First-principles data

Within HSE06, the V_Sr–H_i complex in tetragonal strontium titanium oxide (charge 0, spin 1/2, about C1 symmetry, nucleus: Sr with 12 O at 2.56 to 2.93 Å, 2.93 Å from the atom with the most spin) (remark: this charge is never the stable one; some of the distortion may be the host's own; the isotropic part lacks core polarization) is found to have an isotropic ⁸⁷Sr hyperfine coupling a of 3.85 MHz and an axial ⁸⁷Sr hyperfine coupling b (A∥ = a + 2b) of -0.19 MHz.